First-principles data

## CuV2O5 (Cmcm)
PBE+U results
total magnetic moment per atom: 0.1 μ_B/atom

## trigonal ReHfTe4 (P3m1)
r2SCAN+rVV10 results
total magnetic moment per atom: 0.3 μ_B/atom